Simulation summary

Calculations on Sr2N (R-3m) with rev-vdW-DF2 (remark: doubtful: it includes the strain energy of another functional's geometry) yield an energy of formation of -0.7 eV per atom.
With GGA-PBE, we obtain for LaNbSe4 (I4_1/a) (-3% (001) biaxial strain, out-of-plane dimension fixed) an energy relative to the unstrained cell of 20.58 meV/atom and a mean in-plane stress, positive in tension of -3.906 GPa.
Calculations on 4H-SiC (+3% (0001) biaxial strain) with AM05 yield an energy relative to the unstrained cell of 32.20 meV/atom and a mean in-plane stress, positive in tension of 15.88 GPa.
Calculations on CuCoS2 (R-3m) with r²SCAN yield a hole mass (harmonic mean over directions) of 0.932 m_e.